Simulation summary

When O at an interstitial site in low-density amorphous InGaZnO4, ρ = 5.53 g cm⁻³ (at a site where it rests at charge 0 as a peroxide ion, with O bonded to Zn at 2.06 Å, Ga at 2.23 Å, In at 2.43 Å, and O bonded to Zn at 2.03 Å, In at 2.19 Å, Fermi level at the conduction band minimum, against ½O2) is calculated with HSE06 (relaxed in HSE06) (remark: a learned potential made the glass; not checked against measurements, and a related check on crystals missed; one site in one model), the defect formation energy E^f[X^q] for q = -1 is -0.06 eV and the defect formation energy E^f[X^q] for q = -2 is -1.03 eV. We ran RPBE//rev-vdW-DF2 on the Al(CH3)Br/Mo(321) adsorption system (remark: the same calculation in rev-vdW-DF2 missed its lab check; some starts fell apart, so it may be short-lived) and found that its formation energy taking Al(s), HBr(g), CH4(g) and H2(g) as the reference states is -1.88 eV. We ran hybrid DFT (HSE06) on near-interfacial nitrogen vacancy in the Si4O5N2/Si(001) system (depth 4.1 Å from interface 1 into amorphous Si4O5N2, site bonded to 3 Si, EF at VBM(Si), relative to gas-phase N2 molecules) (remark: one site in one model; the defect moves or rebonds away from this site; includes a wider rearrangement of the stack; not checked against measurements) and found that its E^f (q = +1) is 3.79 eV. When the N_O defect in a-In-Zn-O (In/Zn = 1/1) (O site with initial bond lengths O–Zn 1.93, 1.95, 2.18 Å and O–In 2.05 Å, Fermi level at the CBM, chemical potentials from ½N2 and ½O2) is calculated with DD-PBE0 (remark: a learned potential made the glass; not checked against measurements, and a related check on crystals missed; a single hole may be bound too weakly; one site in one model), the defect formation energy E^f[X^q] for q = 0 is 4.84 eV. When Ta(CH3)2Cl on Si-terminated TaSi2(10-12) is calculated with r2SCAN+rVV10//rev-vdW-DF2 (remark: the same calculation in rev-vdW-DF2 missed its lab check; the surface itself rearranges), the formation energy taking Ta(s), CH4(g), HCl(g) and H2(g) as the reference states is -0.85 eV. We ran DFT (r2SCAN) on N occupying the oxygen site in amorphous 1:1:4 In-Ga-Zn oxide (O site, original bond lengths 1.82 Å (Ga), 1.90 Å (Zn), 1.94 Å (Zn), Fermi energy at the CBM, relative to ½N2 and ½O2) (remark: a learned potential made the glass; not checked against measurements, and a related check on crystals missed; one site in one model) and found that its defect formation energy E^f[X^q] for q = +1 is 5.23 eV and its defect formation energy E^f[X^q] for q = -1 is 4.15 eV. When RuH(PF3)2 adsorbed on Ru/Si-terminated CsCl-type RuSi(110) is calculated with optB88-vdW//rev-vdW-DF2 (remark: the same calculation in rev-vdW-DF2 missed its lab check), the formation energy taking Ru(s), HF(g), PH3(g) and H2(g) as the reference states is -5.29 eV. When a molecule of N2 occupying an interstice in an amorphous oxide of Ga and Zn in the atomic ratio 5:1 (site beside a cavity, molecular N2 when q = 0, no metal–N bond at either end, n-type limit with EF at the CBM, vs. N2 gas) is calculated with hybrid DFT (HSE06) (remark: a learned potential made the glass; not checked against measurements; without dispersion; one site in one model), the defect formation energy E^f[X^q] for q = 0 is 0.88 eV. We ran r2SCAN+rVV10//rev-vdW-DF2 on Ti(CH3)2Cl2 on Al-terminated Al3Ti(110) (remark: the same calculation in rev-vdW-DF2 missed its lab check) and found that its formation energy taking Ti(s), CH4(g), HCl(g) and H2(g) as the reference states is -3.41 eV. We ran optB88-vdW//rev-vdW-DF2 on Ni/Si-terminated NiSi(111) with adsorbed OSiO (remark: the same calculation in rev-vdW-DF2 missed its lab check) and found that its formation energy w.r.t. H2O(g) + SiH4(g) + H2(g) is -3.06 eV. We ran optB88-vdW//rev-vdW-DF2 on AlF2 adsorbed on Pt(111) (remark: the same calculation in rev-vdW-DF2 missed its lab check) and found that its formation energy E_f with respect to solid aluminum and gaseous HF and H2 is -4.64 eV. When PtCl2(CO)/PtSi(011), Si-terminated, axes b < a < c is calculated with r2SCAN+rVV10//rev-vdW-DF2 (remark: the same calculation in rev-vdW-DF2 missed its lab check), the E_f [Pt(s)/CH4(g)/H2O(g)/HCl(g)/H2(g) references] is 0.00 eV. We ran HISS on N on O's site in amorphous In-Ga oxide (In:Ga = 1:5) (at an O site originally bonded to Ga at 1.87 Å, Ga at 1.94 Å, In at 2.16 Å, Fermi level at the conduction band minimum, against ½N2 and ½O2) (remark: a learned potential made the glass; not checked against measurements, and a related check on crystals missed; one site in one model; includes a lasting rearrangement of the glass) and found that its defect formation energy E^f[X^q] for q = +1 is 6.15 eV. When CH adsorbed on Si-terminated IrSi(011) (axes b < a < c) is calculated with r2SCAN+rVV10//rev-vdW-DF2 (remark: the same calculation in rev-vdW-DF2 missed its lab check), the reaction energy of formation from gaseous CH4 and gaseous H2 is 1.93 eV. We ran rev-vdW-DF2 on Ta(CO)3 adsorbed on the N-terminated (10-11) surface of ε-TaN (remark: this method missed its lab check) and found that its formation energy taking Ta(s), CH4(g), H2O(g) and H2(g) as the reference states is 2.13 eV. When c-[C(C(C)(CH2))CCC(CH3)(O)CHCH] adsorbed on Ru(10-11) is calculated with r2SCAN+rVV10//rev-vdW-DF2 (remark: the same calculation in rev-vdW-DF2 missed its lab check), the formation energy w.r.t. CH4(g) + H2O(g) + H2(g) is 9.82 eV. When F_i in a-Ga2O3 (site where it relaxes to a fluoride ion in charge state -1, F coordinated to two Ga atoms at 2.00 and 2.14 Å, EF at the CBM, relative to ½F2) is calculated with DFT (r2SCAN) (remark: a learned potential made the glass; not checked against measurements; one site in one model), the defect formation energy E^f[X^q] for q = -1 is -3.98 eV. When the CNC(CH3)NC/Co(0001) adsorption system is calculated with r2SCAN+rVV10//rev-vdW-DF2 (remark: the same calculation in rev-vdW-DF2 missed its lab check), the formation energy w.r.t. CH4(g) + NH3(g) + H2(g) is 6.35 eV. We ran rev-vdW-DF2 on CHCHCHCH adsorbed on Si-terminated hexagonal MoSi2(10-11) (remark: this method missed its lab check) and found that its reaction energy of formation from gaseous CH4 and gaseous H2 is 3.78 eV. When a-In-Zn-O (In:Zn = 1:5) containing an Cl_i defect (at a site where it is a chloride anion at net charge -1, Cl bound to neighboring Zn at 2.29 Å and In at 2.73 Å, electron chemical potential at the CBM, μ_Cl = ½μ(Cl2)) is calculated with DFT (r2SCAN) (remark: a learned potential made the glass; not checked against measurements; one site in one model; includes a lasting rearrangement of the glass), the defect formation energy E^f[X^q] for q = -1 is -1.39 eV. We ran optB88-vdW//rev-vdW-DF2 on N(CH3)2 adsorbed on Ir(111) with an F precoverage of 9.7 nm⁻² (simulation cell of 1.03 nm² in the surface plane) (remark: the same calculation in rev-vdW-DF2 missed its lab check on clean surfaces) and found that its formation energy w.r.t. CH4(g) + NH3(g) + H2(g) is 0.18 eV and its ΔE_ads relative to the clean surface (positive = weaker adsorption) is -0.98 eV. When F occupying the oxygen site in amorphous 1:3:2 In-Ga-Zn oxide (O site originally coordinated by two Ga (1.86, 1.89 Å) and one In (2.19 Å), Fermi level at the CBM, referenced to ½F2 and ½O2) is calculated with HISS (remark: a learned potential made the glass; not checked against measurements; one site in one model; includes a lasting rearrangement of the glass), the defect formation energy E^f[X^q] for q = -1 is 0.00 eV. We ran hybrid DFT (HSE06) on N occupying the oxygen site in amorphous 4:2:3 In-Ga-Zn oxide (O position, pre-defect bond distances (Å): 1.82 (Ga), 1.97 (Zn), 2.02 (Zn), 2.26 (In), EC − EF = 0, ref. ½N2 and ½O2) (remark: a learned potential made the glass; not checked against measurements, and a related check on crystals missed; one site in one model) and found that its defect formation energy E^f[X^q] for q = +1 is 5.95 eV and its defect formation energy E^f[X^q] for q = -1 is 4.14 eV. When N occupying the oxygen site in amorphous 3:1:2 In-Ga-Zn oxide (nearest neighbors of the original O atom: Ga (1.88 Å), Zn (1.98 Å), In (2.11 Å), In (2.27 Å), EF = EC, vs. ½N2 and ½O2) is calculated with HISS (remark: a learned potential made the glass; not checked against measurements, and a related check on crystals missed; a single hole may be bound too weakly; one site in one model; may include the glass's own relaxation; a lower form of another sort isn't counted), the defect formation energy E^f[X^q] for q = 0 is 4.94 eV.